Calculated properties

Task: estimate the r2SCAN+rVV10 result for one molecule of H2O on freestanding holey graphene with one carbon hexagon removed and the 6 C atoms bordering the hole exchanged for O (at the top of the permeation barrier).
Answer: distance between the center of mass and the sheet midplane 0.00 Å, in-plane separation between the molecular center of mass (COM) and the center of the defect 0.05 Å, acute angle between the line from the molecule's O to the mean of its H and the sheet's normal 90 degrees, charge carried by the molecule according to Bader partitioning -0.02 e, shortest interatomic distance between the molecule's hydrogen and the sheet's oxygen 1.93 Å and longest O-H bond length in the molecule 0.963 Å

Q: What does r2SCAN+rVV10 give for an isolated CH4 molecule on a freestanding monolayer of hexagonal BN with a four-atom nanopore (one nitrogen atom and its three neighbors missing) whose 6 rim atoms are replaced by oxygen (at the top of the permeation barrier)?
A: The distance between the center of mass and the sheet midplane is 0.07 Å, the in-plane separation between the molecular center of mass (COM) and the center of the defect is 0.13 Å, the charge carried by the molecule according to Bader partitioning is 0.00 e, the shortest interatomic distance between the molecule's hydrogen and the sheet's oxygen is 2.00 Å, the shortest interatomic distance between the molecule's carbon and the sheet's oxygen is 2.64 Å and the longest C-H bond length in the molecule is 1.084 Å.

Q: What does r2SCAN+rVV10 give for an isolated CO molecule on defect-free, free-standing hexagonal bilayer SiO2 (in its well within the opening)?
A: The distance between the center of mass and the sheet midplane is 0.31 Å, the acute angle between the line from the molecule's O to its C and the sheet's normal is 1 degrees, the charge carried by the molecule according to Bader partitioning is -0.03 e, the shortest distance from the molecule's O to the sheet's O is 2.96 Å, the shortest interatomic distance between the molecule's oxygen and the sheet's silicon is 3.15 Å and the O-C bond length in the molecule is 1.137 Å.

Task: estimate the r2SCAN+rVV10 result for one O2 molecule on free-standing monolayer 1H-WSe2 with two Se vacancies, one in each face and as close as they can be (dissociated and chemisorbed) (remark: one such state, which may not be the lowest).
Answer: distance between the center of mass and the sheet midplane 0.00 Å, in-plane separation between the molecular center of mass (COM) and the center of the defect 0.00 Å, Bader charge of the molecule's atoms together -2.18 e, shortest interatomic distance between the molecule's oxygen and the sheet's tungsten 2.07 Å, O-O distance between the molecule's formerly bonded atoms 2.343 Å and largest sheet-atom displacement 0.09 Å